{"formula": "cubic YBe13", "sg": "Fm-3c", "xc": "DFT-r2SCAN", "optical dielectric constant (real part, 633 nm)": 3.9, "optical dielectric constant (imaginary part, 633 nm)": 17}
{"formula": "monoclinic HfZr5N5", "sg": "C2/m", "xc": "DFT-r2SCAN", "optical dielectric constant (real part, 633 nm)": -10, "optical dielectric constant (imaginary part, 633 nm)": 19}
{"formula": "orthorhombic Ta2Au", "sg": "Fmmm", "xc": "DFT-r2SCAN", "optical dielectric constant (real part, 633 nm)": -2.1, "optical dielectric constant (imaginary part, 633 nm)": 24}
{"formula": "orthorhombic Zr3Cu6Ga5", "sg": "Immm", "xc": "DFT-r2SCAN", "optical dielectric constant (real part, 633 nm)": -0.12, "optical dielectric constant (imaginary part, 633 nm)": 19}
{"formula": "cubic W3Ni3C", "sg": "Fd-3m", "xc": "DFT-r2SCAN", "optical dielectric constant (real part, 633 nm)": -7.3, "optical dielectric constant (imaginary part, 633 nm)": 31}
{"formula": "tetragonal ZrMnGe", "sg": "P4/nmm", "xc": "DFT-r2SCAN", "optical dielectric constant (real part, 633 nm)": 1.9, "optical dielectric constant (imaginary part, 633 nm)": 19}
{"formula": "monoclinic BaIrO3", "sg": "C2/c", "xc": "DFT-r2SCAN", "optical dielectric constant (real part, 633 nm)": 5.6, "optical dielectric constant (imaginary part, 633 nm)": 3.1}
{"formula": "tetragonal La2Pt2Te", "sg": "P4/mbm", "xc": "r²SCAN+rVV10", "optical dielectric constant (real part, 633 nm)": -0.18, "optical dielectric constant (imaginary part, 633 nm)": 17}
{"formula": "rhombohedral Y4AgAu2", "sg": "R-3m", "xc": "DFT-r2SCAN", "optical dielectric constant (real part, 633 nm)": -5.3, "optical dielectric constant (imaginary part, 633 nm)": 7.1}
{"formula": "tetragonal ScZr12Al3", "sg": "P4/mmm", "xc": "DFT-r2SCAN", "optical dielectric constant (real part, 633 nm)": -4.0, "optical dielectric constant (imaginary part, 633 nm)": 23}
{"formula": "tetragonal Rh2NbGe", "sg": "I4/mmm", "xc": "DFT-r2SCAN", "optical dielectric constant (real part, 633 nm)": 10, "optical dielectric constant (imaginary part, 633 nm)": 25}
{"formula": "rhombohedral CaMg4Zn2", "sg": "R-3m", "xc": "DFT-r2SCAN", "optical dielectric constant (real part, 633 nm)": -19, "optical dielectric constant (imaginary part, 633 nm)": 16}